We ran HSE on interstitial Cr in rutile SnO2 (space group P42/mnm) (remark: this charge state isn't settled) and found that its distance from the Cr atom to its nearest neighbour, O (charge +3) is 1.89 Å.

We ran DD-RSH-CAM on a Cr_i center in β-Ga2O3 (space group C2/m) and found that its distance from the Cr atom to its nearest neighbour, O (charge +5) is 1.93 Å, its distance from the Cr atom to its nearest neighbour, O (charge +4) is 1.76 Å, its distance from the Cr atom to its nearest neighbour, O (charge +3) is 1.89 Å, its distance from the Cr atom to its nearest neighbour, O (charge +2) is 1.88 Å, its distance from the Cr atom to its nearest neighbour, O (charge +1) is 1.89 Å and its distance from the Cr atom to its nearest neighbour, O (charge 0) is 1.96 Å.

We ran HSE on a Cr_i center in trigonal LiNbO3 (remark: this charge state isn't settled) and found that its distance from the Cr atom to its nearest neighbour, O (charge +2) is 1.96 Å.

When a Cr_Al center in MgAl2O4 spinel is calculated with DD-RSH-CAM, the distance from the Cr atom to its nearest neighbour, O (charge -1) is 2.05 Å and the displacement of the Cr atom from the lattice site (charge -1) is 0.00 Å.

We ran DD-RSH-CAM on a Cr_Ti center in ordered PbZr0.5Ti0.5O3 (space group R3m) (remark: this charge state isn't settled) and found that its distance from the Cr atom to its nearest neighbour, O (charge +1) is 1.83 Å, its displacement of the Cr atom from the lattice site (charge +1) is 0.22 Å, its distance from the Cr atom to its nearest neighbour, O (charge -1) is 2.00 Å and its displacement of the Cr atom from the lattice site (charge -1) is 0.12 Å.

We ran HSE on Cr on Si's site in Si2ON2 (space group Cmc21) and found that its distance from the Cr atom to its nearest neighbour, O (charge -2) is 1.90 Å, its displacement of the Cr atom from the lattice site (charge -2) is 0.32 Å, its distance from the Cr atom to its nearest neighbour, O (charge -4) is 2.02 Å and its displacement of the Cr atom from the lattice site (charge -4) is 0.60 Å.

We ran r²SCAN on a Cr_i center in bixbyite In2O3 (space group Ia-3) (remark: this charge state isn't settled) and found that its distance from the Cr atom to its nearest neighbour, O (charge +4) is 1.79 Å and its distance from the Cr atom to its nearest neighbour, O (charge +3) is 1.98 Å.

When Cr on Be's site in wurtzite BeO (space group P63mc) is calculated with r²SCAN (remark: this charge state isn't settled), the distance from the Cr atom to its nearest neighbour, O (charge -1) is 1.96 Å, the displacement of the Cr atom from the lattice site (charge -1) is 0.07 Å, the distance from the Cr atom to its nearest neighbour, O (charge -2) is 1.95 Å and the displacement of the Cr atom from the lattice site (charge -2) is 0.14 Å.

We ran HSE on a Cr_Ti center in cubic SrTiO3 (space group Pm-3m) and found that its distance from the Cr atom to its nearest neighbour, O (charge +2) is 1.66 Å, its displacement of the Cr atom from the lattice site (charge +2) is 0.20 Å, its distance from the Cr atom to its nearest neighbour, O (charge +1) is 1.74 Å, its displacement of the Cr atom from the lattice site (charge +1) is 0.12 Å, its distance from the Cr atom to its nearest neighbour, O (charge 0) is 1.89 Å and its displacement of the Cr atom from the lattice site (charge 0) is 0.00 Å.

When a Cr_i center in rhombohedral BaTiO3 (space group R3m) is calculated with DD-RSH-CAM (remark: this charge state isn't settled), the distance from the Cr atom to its nearest neighbour, O (charge +6) is 1.57 Å, the distance from the Cr atom to its nearest neighbour, O (charge +3) is 1.81 Å and the distance from the Cr atom to its nearest neighbour, O (charge +2) is 1.95 Å.

We ran HSE on interstitial Cr in ceria (CeO2) (space group Fm-3m) (remark: this charge state isn't settled) and found that its distance from the Cr atom to its nearest neighbour, O (charge +5) is 1.70 Å, its distance from the Cr atom to its nearest neighbour, O (charge +4) is 1.81 Å, its distance from the Cr atom to its nearest neighbour, O (charge +3) is 1.98 Å and its distance from the Cr atom to its nearest neighbour, O (charge +2) is 2.19 Å.

When a Cr_Hf center in HfO2 (hafnium oxide) (space group Pca21) is calculated with HSE, the distance from the Cr atom to its nearest neighbour, O (charge -1) is 1.94 Å, the displacement of the Cr atom from the lattice site (charge -1) is 0.29 Å, the distance from the Cr atom to its nearest neighbour, O (charge -2) is 2.03 Å and the displacement of the Cr atom from the lattice site (charge -2) is 0.20 Å.

We ran DD-RSH-CAM on a Cr_Zr center in ferroelectric orthorhombic ZrO2 and found that its distance from the Cr atom to its nearest neighbour, O (charge -2) is 2.06 Å, its displacement of the Cr atom from the lattice site (charge -2) is 0.18 Å, its distance from the Cr atom to its nearest neighbour, O (charge -3) is 2.06 Å and its displacement of the Cr atom from the lattice site (charge -3) is 0.15 Å.

We ran DD-RSH-CAM on interstitial Cr in rutile GeO2 (space group P42/mnm) (remark: this charge state isn't settled) and found that its distance from the Cr atom to its nearest neighbour, O (charge +3) is 1.84 Å and its distance from the Cr atom to its nearest neighbour, O (charge +2) is 1.85 Å.

We ran HSE on a Cr_Zn center in ZnO (zinc oxide) and found that its distance from the Cr atom to its nearest neighbour, O (charge +2) is 1.77 Å, its displacement of the Cr atom from the lattice site (charge +2) is 0.01 Å, its distance from the Cr atom to its nearest neighbour, O (charge +1) is 1.87 Å and its displacement of the Cr atom from the lattice site (charge +1) is 0.07 Å.

When interstitial Cr in ZnInGaO4 (space group R3m) is calculated with HSE (remark: the guest may have taken a host atom's site; this charge state isn't settled), the distance from the Cr atom to its nearest neighbour, O (charge +6) is 1.63 Å and the distance from the Cr atom to its nearest neighbour, O (charge +4) is 1.75 Å.